Computed values

When C on O's site next to C on O's site in α-quartz SiO2 in P3221 (charge +1, spin 1/2, about C1 symmetry, nucleus: Si with 3 O at 1.60 to 1.61 Å and 1 C at 1.87 Å, 1.87 Å from the atom with the most spin) is calculated with HSE06 (remark: this charge is never the stable one; the isotropic part lacks core polarization), the ²⁹Si principal hyperfine coupling constant (smallest in magnitude) is -32.8 MHz, the intermediate-magnitude principal value of the ²⁹Si hyperfine tensor is -33.5 MHz and the ²⁹Si HF tensor principal value A_ii (largest in magnitude) is -48.6 MHz.
We ran HSE06 on the F_C–F_i center in 4H-silicon carbide (4H polytype, charge +1, spin 1/2, on the quasi-cubic site of C, about C1 symmetry, nucleus: Si with 4 C at 1.89 to 1.91 Å, 3.26 Å from the atom with the most spin) (remark: probably depends on the cell's size; the isotropic part lacks core polarization) and found that its ²⁹Si principal hyperfine coupling constant (smallest in magnitude) is -131 MHz, its intermediate-magnitude principal value of the ²⁹Si hyperfine tensor is -131 MHz and its ²⁹Si HF tensor principal value A_ii (largest in magnitude) is -132 MHz.
When the B_Si–Mn_i center in diamond cubic silicon in Fd-3m (charge 0, spin 2, about Cs symmetry, nucleus: Si with 4 Si at 2.35 to 2.36 Å, 4.8 Å from the atom with the most spin, mean of 2 alike) is calculated with HSE06 (remark: the isotropic part lacks core polarization), the ²⁹Si principal hyperfine coupling constant (smallest in magnitude) is -3.10 MHz, the intermediate-magnitude principal value of the ²⁹Si hyperfine tensor is -3.20 MHz and the ²⁹Si HF tensor principal value A_ii (largest in magnitude) is -5.34 MHz.
We ran HSE06 on a Ti_i center in β-silicon nitride in P6_3/m (charge +2, spin 1, about S6 symmetry, nucleus: Si with 4 N at 1.72 to 1.78 Å, 3.47 Å from the atom with the most spin, mean of 6 alike) (remark: the isotropic part lacks core polarization) and found that its ²⁹Si principal hyperfine coupling constant (smallest in magnitude) is -4.17 MHz, its intermediate-magnitude principal value of the ²⁹Si hyperfine tensor is -4.29 MHz and its ²⁹Si HF tensor principal value A_ii (largest in magnitude) is -5.65 MHz.